Simulation summary

| crystal | symmetry | system | functional | remark | result |
|---|---|---|---|---|---|
| Al$_2$YLaO$_6$ | P4/mmm | -1.6% uniaxial strain parallel to [001] | PBEsol | - | elastic strain energy 2.836 meV per atom; uniaxial stress (tension positive) -5.442 GPa |
| Sn2Ge5Se7 | C2/m | -3% uniaxial strain along [001] | PBEsol | - | elastic strain energy 3.876 meV per atom; uniaxial stress (tension positive) -1.744 GPa |
| Al$_2$TlKF$_8$ | Cmmm | +2% biaxial strain parallel to (001), zero out-of-plane strain | PET-OMat-S (machine-learned potential) | - | elastic strain energy 3.718 meV per atom; ⟨σ$_∥$⟩ (tension positive) 1.998 GPa |
| PtPd$_3$Se$_4$S$_4$ | P$\bar{1}$ | (001)-plane biaxial strain: +3% | PBEsol | doubtful | elastic strain energy 12.87 meV per atom |
| CuAgF$_4$ | P2$_1$/c | applied [001]–[010] shear of +3.6% | PET-OMat-S+D3(BJ) (machine-learned potential) | - | elastic strain energy 0.347 meV per atom; shear stress τ 0.242 GPa |
| Zn$_2$SSe | P$\bar{4}$m2 | (110)-plane biaxial strain: +1.5% | PET-OMat-S (machine-learned potential) | - | elastic strain energy 2.439 meV per atom; ⟨σ$_∥$⟩ (tension positive) 1.175 GPa |
| Al$_2$PAs | R3m | +2.4% biaxial strain parallel to (0001), zero out-of-plane strain | WC | - | elastic strain energy 14.33 meV per atom; ⟨σ$_∥$⟩ (tension positive) 4.238 GPa |
| B2 AlPt | Pm$\bar{3}$m | (001)-plane biaxial strain: -0.75% | MEAM (force field) | - | elastic strain energy 0.988 meV per atom; ⟨σ$_∥$⟩ (tension positive) -1.601 GPa |
| Co9S8 | Fm-3m | +2% biaxial strain in the (001) plane, other dimensions held | PET-OMAD-S (machine-learned potential) | - | elastic strain energy 10.65 meV per atom; ⟨σ$_∥$⟩ (tension positive) 6.159 GPa |
| Ge5Si9 | C2 | +1.6% biaxial strain in the (001) plane | MACE-MPA-0 (machine-learned potential) | - | elastic strain energy 4.802 meV per atom; ⟨σ$_∥$⟩ (tension positive) 2.224 GPa |
| VS2 | - | sheet, +1.6% biaxial strain in its plane | PBEsol | - | elastic strain energy 4.755 meV per atom; mean normal membrane stress (tension positive) 1.714 N/m |
| Cu2CN2 | I4/mmm | -2.25% biaxial strain in the (100) plane, other dimensions held | MACE-MPA-0 (machine-learned potential) | - | elastic strain energy -1.604 meV per atom; ⟨σ$_∥$⟩ (tension positive) -3.886 GPa |
| orthorhombic perovskite TiBaO$_3$ | - | (100)-plane biaxial strain: -1% | rigid-ion Morse (force field) | doubtful | elastic strain energy 1.708 meV per atom; ⟨σ$_∥$⟩ (tension positive) -2.186 GPa |
| rutile TiO$_2$ | P4$_2$/mnm | -2.4% uniaxial strain parallel to [001] | Buckingham (force field) | - | elastic strain energy 6.848 meV per atom; uniaxial stress (tension positive) -9.055 GPa |
| Ti$_5$C$_2$N$_3$ | R$\bar{3}$m | (0001)-plane biaxial strain: -2% | MACE-MPA-0 (machine-learned potential) | - | elastic strain energy 15.17 meV per atom; ⟨σ$_∥$⟩ (tension positive) -12.77 GPa |
| HfPbS$_3$ | Pnma | -0.5% uniaxial strain parallel to [010] | PBEsol | - | elastic strain energy 0.194 meV per atom; uniaxial stress (tension positive) -0.508 GPa |